| Compound | Symmetry | Theory | Calculated electronic band gap [eV] |
|---|---|---|---|
| Ag2BaTe2 | Pnma | r²SCAN | 1.1 |